| Crystal | Space group | Method | Result |
|---|---|---|---|
| orthorhombic Ba2ScGaSe5 | Cmc2_1, orthorhombic | r2SCAN+rVV10 | minimum Ga–Se interatomic distance 2.35 Å; minimum Sc–Se interatomic distance 2.59 Å; minimum Ba–Se interatomic distance 3.21 Å |
| Bi2O2IBr | P4mm | r2SCAN+rVV10 | minimum Bi–O interatomic distance 2.33 Å; minimum Bi–Br interatomic distance 3.20 Å; minimum Bi–I interatomic distance 3.35 Å |
| CuAuSn3 | P-1 | r2SCAN meta-GGA | smallest copper–copper separation d_min 2.59 Å; minimum Cu–Sn interatomic distance 2.72 Å; minimum Au–Sn interatomic distance 2.84 Å |
| rhombohedral CaMg2CuAu4 | R-3m, rhombohedral | r2SCAN meta-GGA | minimum Cu–Au interatomic distance 2.60 Å; minimum Mg–Au interatomic distance 2.73 Å; minimum Ca–Au interatomic distance 3.10 Å |
| monoclinic Na2Au2Si | C2/c, monoclinic | r2SCAN meta-GGA | minimum Au–Si interatomic distance 2.47 Å; minimum Na–Au interatomic distance 3.02 Å |
| cubic PdGe2 | Fm-3m, cubic | r2SCAN meta-GGA | minimum Pd–Ge interatomic distance 2.60 Å |
| monoclinic Tl3UCl6 | P2_1/c, monoclinic | r2SCAN+U | minimum U–Cl interatomic distance 2.77 Å; minimum Tl–Cl interatomic distance 3.13 Å |
| orthorhombic Ba4Y2Cu5PdO14 | Fmmm, orthorhombic | r2SCAN meta-GGA | minimum Cu–O interatomic distance 1.86 Å; minimum Pd–O interatomic distance 1.98 Å; minimum Y–O interatomic distance 2.38 Å; minimum Ba–O interatomic distance 2.73 Å |
| tetragonal Zr2OsPdSb2 | I-42d, tetragonal | r2SCAN meta-GGA | minimum Os–Sb interatomic distance 2.72 Å; minimum Zr–Os interatomic distance 2.74 Å; minimum Zr–Pd interatomic distance 2.76 Å |
| orthorhombic La2AgZn3 | Fmmm, orthorhombic | r2SCAN meta-GGA | smallest zinc–zinc separation d_min 2.63 Å; minimum Ag–Zn interatomic distance 2.73 Å; minimum La–Ag interatomic distance 3.25 Å |
| triclinic NaCrGe2Cl8 | P-1, triclinic | r2SCAN+U+rVV10 | minimum Ge–Cl interatomic distance 2.29 Å; minimum Cr–Cl interatomic distance 2.33 Å; minimum Na–Cl interatomic distance 2.69 Å |
| triclinic K4(H3AsO4)(HSO4)2(SO4) | P-1, triclinic | r2SCAN meta-GGA | minimum H–O interatomic distance 1.00 Å; minimum S–O interatomic distance 1.46 Å; minimum As–O interatomic distance 1.64 Å; minimum K–O interatomic distance 2.68 Å |
| orthorhombic La3Cu4Si4 | Immm, orthorhombic | r2SCAN meta-GGA | smallest silicon–silicon separation d_min 2.38 Å; smallest copper–copper separation d_min 2.45 Å; minimum Cu–Si interatomic distance 2.50 Å; minimum La–Si interatomic distance 3.06 Å |
| K3TmSc2S6 | C2/m | r2SCAN meta-GGA | minimum Sc–S interatomic distance 2.63 Å; minimum Tm–S interatomic distance 2.70 Å; minimum K–S interatomic distance 3.11 Å |
| orthorhombic YAg3Al2 | Cmmm, orthorhombic | r2SCAN meta-GGA | smallest aluminum–aluminum separation d_min 2.68 Å; minimum Ag–Al interatomic distance 2.70 Å; minimum Y–Ag interatomic distance 3.07 Å |
| monoclinic SrAu3Ge3 | P2_1/m, monoclinic | r2SCAN meta-GGA | minimum Au–Ge interatomic distance 2.49 Å; minimum Sr–Ge interatomic distance 3.17 Å |
| orthorhombic CaFeNb2N4 | Cmcm, orthorhombic | r2SCAN meta-GGA | minimum Fe–N interatomic distance 1.89 Å; minimum Nb–N interatomic distance 2.02 Å; minimum Ca–N interatomic distance 2.37 Å |
| monoclinic Sc4SbPSe2 | P2/m, monoclinic | r2SCAN meta-GGA | minimum Sc–P interatomic distance 2.65 Å; minimum Sc–Se interatomic distance 2.72 Å; minimum Sc–Sb interatomic distance 2.82 Å |
| C8H9N3O2S2 | P-1 | r2SCAN+rVV10 | minimum C–H interatomic distance 1.08 Å; minimum C–N interatomic distance 1.32 Å; smallest carbon–carbon separation d_min 1.36 Å; minimum O–S interatomic distance 1.44 Å; minimum C–S interatomic distance 1.75 Å |
| triclinic C10H9O3N2Cl·H2O | P1, triclinic | r2SCAN+rVV10 | minimum C–Cl interatomic distance 1.73 Å |
| monoclinic La3Ir4Ga7 | C2/m, monoclinic | r2SCAN meta-GGA | minimum Ir–Ga interatomic distance 2.51 Å; minimum La–Ir interatomic distance 2.92 Å |
| hexagonal Ag6InSn | P-6m2, hexagonal | r2SCAN meta-GGA | smallest silver–silver separation d_min 2.93 Å; minimum Ag–In interatomic distance 2.96 Å; minimum Ag–Sn interatomic distance 2.97 Å |
| tetragonal Hf4CoAg | P4/mmm, tetragonal | r2SCAN meta-GGA | minimum Hf–Co interatomic distance 2.76 Å; minimum Hf–Ag interatomic distance 3.01 Å |
| rhombohedral RbCa2NpO6 | R3, rhombohedral | r2SCAN meta-GGA | minimum Np–O interatomic distance 2.00 Å; minimum Ca–O interatomic distance 2.28 Å; minimum Rb–O interatomic distance 2.67 Å |
| hexagonal Ti6AgBi2 | P-62m, hexagonal | r2SCAN meta-GGA | minimum Ti–Ag interatomic distance 2.59 Å; minimum Ti–Bi interatomic distance 2.84 Å |
| tetragonal BaFe2P4 | I4/mmm, tetragonal | r2SCAN meta-GGA | minimum Fe–P interatomic distance 2.18 Å; minimum Ba–P interatomic distance 3.24 Å |
| tetragonal Zr2AgAu | P4mm, tetragonal | r2SCAN meta-GGA | minimum Zr–Au interatomic distance 2.89 Å; minimum Zr–Ag interatomic distance 2.92 Å |
| CdRhIO6 | P-31c | r2SCAN meta-GGA | minimum I–O interatomic distance 1.92 Å; minimum Rh–O interatomic distance 2.02 Å; minimum Cd–O interatomic distance 2.31 Å |
| hexagonal W2Mn3Fe | P6_3/mmc, hexagonal | r2SCAN meta-GGA | smallest manganese–manganese separation d_min 2.35 Å; minimum Mn–Fe interatomic distance 2.41 Å; minimum W–Mn interatomic distance 2.80 Å |
| orthorhombic NbCrB3 | Cmcm, orthorhombic | r2SCAN meta-GGA | smallest boron–boron separation d_min 1.77 Å; minimum Cr–B interatomic distance 2.20 Å; minimum Nb–B interatomic distance 2.40 Å |
| triclinic Pr2Mn3Sb4S12 | P-1, triclinic | r2SCAN meta-GGA | minimum Mn–S interatomic distance 2.45 Å; minimum Sb–S interatomic distance 2.48 Å; minimum Pr–S interatomic distance 2.92 Å |
| orthorhombic Zr3CBi | Cmcm, orthorhombic | r2SCAN meta-GGA | minimum Zr–C interatomic distance 2.33 Å; minimum Zr–Bi interatomic distance 3.01 Å |